DFT results

We ran GGA-PBEsol on tausonite (strontium titanate) ((111) in-plane biaxial strain of +1.5%) and found that its lowest optical phonon at the zone centre (negative if imaginary) is -125.7 cm⁻¹ and its mean electronic relative permittivity is 6.405. In experiments on unstrained SrTiO3 (perovskite, Pm-3m), the electronic permittivity is 5.2.
When NaHF2 (sodium bifluoride) (space group R-3m, No. 166) is calculated with GGA-PBEsol, the lowest optical phonon at the zone centre (negative if imaginary) is 157.0 cm⁻¹ and the mean electronic relative permittivity is 1.728.
When GaInSeTe (space group R3m, No. 160) is calculated with SevenNet-0+D3(BJ) (machine-learned potential), the lowest optical phonon at the zone centre (negative if imaginary) is 25.25 cm⁻¹.
When HfZrTi2O8 (space group Pmm2) (+3.6% uniaxial strain along [001], other dimensions held) is calculated with GGA-PBEsol, the lowest optical phonon at the zone centre (negative if imaginary) is -168.5 cm⁻¹.
We ran PET-OMAD-S (machine-learned potential) on WNb2TaC4 (space group R3m, No. 160) and found that its lowest optical phonon at the zone centre (negative if imaginary) is 77.07 cm⁻¹.
We ran CHGNet 0.3.0 (machine-learned potential) on CuO (space group P42/mmc) and found that its lowest optical phonon at the zone centre (negative if imaginary) is 128.0 cm⁻¹.
When delta-CuTi (space group P4/mmm, No. 123) is calculated with PET-OMat-S (machine-learned potential) (remark: doubtful: it relaxed to a cell whose proportions differ from the given one's by over 8%), the lowest optical phonon at the zone centre (negative if imaginary) is 197.3 cm⁻¹.
We ran GGA-PBEsol on ordered ZnS0.75Se0.25 (space group P3m1, No. 156) and found that its lowest optical phonon at the zone centre (negative if imaginary) is 49.45 cm⁻¹, its mean electronic relative permittivity is 6.352 and its long-wavelength refractive index (mean over directions) is 2.520.
When AlTiN2 (space group P3m1, No. 156) is calculated with PET-OMat-S (machine-learned potential), the lowest optical phonon at the zone centre (negative if imaginary) is 132.4 cm⁻¹.
We ran GGA-PBEsol on orthorhombic barium chloride ((100) in-plane biaxial strain of -0.75%) and found that its lowest optical phonon at the zone centre (negative if imaginary) is 35.00 cm⁻¹, its mean electronic relative permittivity is 3.396 and its long-wavelength refractive index (mean over directions) is 1.843. In the lab, unstrained BaCl2 (α, Pnma) shows a refractive index of 1.736.
We ran MACE-MPA-0 (machine-learned potential) on CaCdAsI (space group P-6m2) and found that its lowest optical phonon at the zone centre (negative if imaginary) is -58.52 cm⁻¹.
We ran GGA-PBE on Al2CaSi2 (space group P-3m1, No. 164) (+3% biaxial strain parallel to (0001), zero out-of-plane strain) and found that its lowest optical phonon at the zone centre (negative if imaginary) is 101.9 cm⁻¹.
We ran PET-OMat-S (machine-learned potential) on HfCs4GeCl12 (space group R-3m, No. 166) and found that its lowest optical phonon at the zone centre (negative if imaginary) is 21.90 cm⁻¹.
We ran GGA-PBE on Ag3Zn (space group Cmmm, No. 65) and found that its lowest optical phonon at the zone centre (negative if imaginary) is 37.67 cm⁻¹.
We ran PET-MAD-S 1.6 (machine-learned potential) on In2CuLi (space group F-43m, No. 216) and found that its lowest optical phonon at the zone centre (negative if imaginary) is 30.38 cm⁻¹.
We ran PET-OMAD-S (machine-learned potential) on ZnCdMgO3 (space group P3m1, No. 156) (ε_[0001] = +1.5%, uniaxial) and found that its lowest optical phonon at the zone centre (negative if imaginary) is 60.25 cm⁻¹.